Simulation summary

| Formula | System | Theory | Remark | c-axis longitudinal acoustic velocity with piezoelectric stiffening [km s⁻¹] |
|---|---|---|---|---|
| (Mg, Zr)-codoped w-AlN with Mg on 16.7% and Zr on 16.7% of cation sites | (0001) film at +1% biaxial strain, one quasi-random Al32Mg8Zr8N48 cell | GGA-PBEsol | not checked against measurements | 8.20 |
| wurtzite GaN with Zn on 16.7% of the cation sites and Hf on 16.7% of the cation sites | (0001) film at +2% biaxial strain, one quasi-random Ga32Zn8Hf8N48 cell | r2SCAN+rVV10 | not checked against measurements | 6.28 |